Task: estimate the r2SCAN on HSE06 geometries result for Hg on Al's site in wurtzite AlN (space group P63mc) (charge +1, spin 1, about Cs symmetry, nucleus: N with 3 Al at 1.85 to 1.90 Å and 1 Hg at 2.11 Å, 3.52 Å from the atom with the most spin, mean of 2 alike) (remark: in a test radical the isotropic part was over 25% off the all-electron value).
Answer: isotropic ¹⁴N hfcc 3.72 MHz and ¹⁴N dipolar HFCC A_dip (A∥ = A_iso + 2A_dip) 3.71 MHz